compound & symmetry & case & functional & remark & result \\
\hline
Sc2SbSe & Pnma & (001) surface, 13.4 Å film & r²SCAN & - & WF 2.4 eV \\
CaFeTaO5 & C2/c & - & PBEsol & - & strong-absorption edge at α = 10 × 10⁴ cm⁻¹ 2.462 eV; reflectivity R(λ = 589 nm) 21.45 %; real refractive index (589 nm) 2.706; optical extinction coefficient at a wavelength of 589 nm 0.216; real refractive index (193 nm) 1.706; optical extinction coefficient at a wavelength of 193 nm 1.251 \\
Zr2Pt2Ga & C2/c & (100) facet, 4.4 Å thin film & HSE06 & doubtful: it includes the strain energy of another functional's geometry & surface formation energy 1.8 J m⁻² \\
platinum pernitride & Pa-3 & substitutional Mn on the Pt site, 25% Mn doping & r²SCAN & - & total magnetic moment per cell 3 μ_B; largest single-site spin moment (m_max) 3.083 μ_B \\
Pd6Cu2Ge & C2/m & substitutional Bi on the Ge site, substitution level 1/4 & SG4 & - & average DOS within approximately ±0.4 eV of the Fermi level 0.615 states/eV per atom \\
Hf5NbIn2 & C2/m & substitutional Zn on the In site, substitution level 1/8 & HSEsol & - & average DOS within approximately ±0.4 eV of the Fermi level 0.624 states/eV per atom \\
Hf2Ge & I4/mcm & Ca substituting for Hf, 1 in 16 & MS0 & doubtful: it includes the strain energy of another functional's geometry & energy of substitution 2.3 eV \\
Ni5Cu7 & C2/m & Pt substituting for Ni (next to 10 Cu and 2 Ni), 1 in 15 & r²SCAN+rVV10 & - & average DOS within approximately ±0.4 eV of the Fermi level 0.804 states/eV per atom; spin polarisation of the electronic states near the Fermi level -45.94 %; largest single-site spin moment (m_max) 0.476 μ_B \\
HfNb11 & Cmmm & - & PET-MAD-S 1.6 (machine-learned potential) & - & V/N 19 Å^3/atom \\
Co3ZnC & R-3m & substitutional In on the Zn site, substitution level 1/7 & MACE-MPA-0 (machine-learned potential) & - & energy of substitution 0.2 eV \\
SrCaSb & I4/mmm & substitutional Sn on the Sb site, substitution level 1/10 & B1WC & doubtful & calculated largest E_g near the Fermi energy 0.480 eV; calculated electronic gap between occupied and empty levels 0.480 eV \\
SrY2Ni4Ga2 & C2/m & - & r²SCAN & - & V/N 19 Å^3/atom \\